ZnLa2O4 [#64] | DFT-r2SCAN | magnetic moment per atom: 0.00 Bohr magnetons per atom
Pd4Rh3Ti6GeAs6 [#146] | DFT-r2SCAN | density: 7.23 g/cm³ | E_hull (compound itself excluded from the hull): 91 meV per atom | E_coh: 4.89 eV per atom | D(EF): 0.45 per eV per atom
Ba3Si4Se [Pnma], neutral Se vacancy, Se-rich | DFT-r2SCAN | ΔEf: 4.82 eV
CdNdAsO [#129] | DFT-r2SCAN | density: 7.16 g/cm³ | E_hull (compound itself excluded from the hull): -36 meV per atom
Y2Zn4HfO4S5 [P-4m2], (116) surface | DFT-r2SCAN | surface energy: 0.93 J/m2
PrRbF4 [#62] | r²SCAN+rVV10 | shear modulus G: 30 GPa | tensile modulus: 77 GPa
AlZn3Mg12Se16 [#160] | DFT-r2SCAN | B0: 50 GPa
Ca9Ge2S8 [P2] | DFT-r2SCAN | shear modulus G: 29 GPa | tensile modulus: 73 GPa
W7PtF48 [#6] | DFT-HSE06 | computed electronic band gap: 1.60 eV
TiSi2N4 [#166] | DFT-HSE06 | computed electronic band gap: 1.86 eV
Ba3ZnO4 [R-3c] | DFT-HSE06 | computed Eg^dir: 3.50 eV
Cu2Pa4O11 [C2/c], N on O's site | the study of a defect (r²SCAN, against HSE06's band edges) | defect formation energy E_f (EF at midgap, most favorable chemical potentials): 2.99 eV
Ba4Sn3O10 [I4/mmm] | r²SCAN, without spin-orbit coupling, over all directions | electron band mass: 0.36 m_0
Zn7Ru8NiSb8 [#225] | r²SCAN+rVV10 | cell volume per atom: 17.4 Å3/atom
HfMgGd2Rb4O8 [#63] | r²SCAN+U, at the ground state's structure | estimated energy of the trivalent cerium 5d state below the bottom of the conduction band: 0.25 eV
CuRhNi2 [#123] | DFT-r2SCAN | shear modulus G: 97 GPa | tensile modulus: 252 GPa
Al2GaSb3 [#9] | r²SCAN+rVV10 | B0: 57 GPa
In2Pd2Ni4N [#139] | DFT-r2SCAN | shear modulus G: 54 GPa | tensile modulus: 147 GPa
Pd5TiTe(001) surface [#123] | DFT-r2SCAN | work function Φ: 4.98 eV
RbOH [#36] | DFT-r2SCAN | computed electronic band gap: 4.33 eV
Sc2GeSe [P63/mmc] | DFT-r2SCAN | magnetic moment per atom: 0.00 Bohr magnetons per atom
Sn7RhGa15PbO40 [#1] | r²SCANh | magnetic moment per atom: 0.00 Bohr magnetons per atom
Ti4MoB2HSe [I4/mcm], face: (0 0 1) | a learned potential, on slabs that it relaxed and DFT didn't | area-weighted surface energy of the Wulff shape (MLIP-relaxed slabs, no DFT relaxation): 2.40 J/m2 | surface area share of the dominant form in the equilibrium morphology (slabs relaxed by ML potential, not DFT): 29 % | Wulff shape flatness (MLIP-relaxed slabs, no DFT relaxation): 1.57 | Wulff shape elongation (MLIP-relaxed slabs, no DFT relaxation): 1 | sphericity Ψ of the Wulff construction from slabs optimized with a machine-learned interatomic potential and not with DFT: 0.94 | {001} contribution to the surface area of the equilibrium crystal shape (ECS), from slabs optimized with an ML potential rather than DFT: 29 %
Ca9In2O12 [Cmcm] | DFT-r2SCAN | ΔEf: -2.90 eV per atom